Calculated properties

With rev-vdW-DF2, we obtain for YNbSe2Te2 (P-6m2) a formation energy of -0.80 eV per atom. Calculations on trigonal AlInPAs (#156) with GGA-PBEsol yield a formation energy of -0.31 eV per atom. With GGA-PBEsol, we obtain for rock salt AlSb (#225) a formation energy of 0.02 eV per atom. In experiments on AlSb (F-43m), the formation enthalpy is -50.4 kJ/mol (298 K). With GGA-PBE, we obtain for tetragonal CrCuKN₂ (#115) a formation energy of 0.02 eV per atom.